r2SCAN+rVV10 run on antiparallel SnS2 homobilayer with an interlayer registry midway between AbC AcB and AbC BaC, anion sites in capitals, lowest plane first, at a biaxial strain of -2% (remark: not checked against measurements) finished: energy relative to AbC AcB stacking = 14.45 meV per unit cell, interlayer spacing between the facing atomic planes = 3.219 Å
DD-PBE0 on HSE06 geometries run on wurtzite GaN, Ga-site Na (Na_Ga), charge +1, spin 3/2, about C3v symmetry, nucleus: Ga with 4 N at 1.94 to 1.95 Å, 3.45 Å from the atom with the most spin, mean of 3 alike (remark: the sign means little, as η is near 1) finished: quadrupole coupling eQVzz/h of ⁶⁹Ga = 2.16 MHz
r2SCAN + T-matrix and Boltzmann transport run on C (Fd-3m, cubic), substitutional Ru atom (Ru_C), neutral, defect concentration 1 × 10²⁰ cm⁻³ (remark: this method missed its lab check) finished: lattice thermal conductivity at 200 K = 734 W/(m K), lattice thermal conductivity at 400 K = 494 W/(m K), lattice thermal conductivity at 600 K = 436 W/(m K)
r2SCAN ΔSCF on r2SCAN+rVV10 geometries run on hydroxylated α-Al2O3(0001), with 15.3 bridging OH per nm², O atom (in a molecule with no bond to the surface; bonded to H and C; donating an H bond to O) of intact adsorbed HCOOH, coverage 0.73 per nm² (remark: not checked against measurements) finished: core-level O 1s binding-energy shift (relative to O bonded to H and C in gaseous HCOOH) = -2.96 eV, initial-state part of the O 1s shift (relative to O bonded to H and C in gaseous HCOOH) = -1.41 eV, final-state (screening) part of the O 1s shift (relative to O bonded to H and C in gaseous HCOOH) = -1.55 eV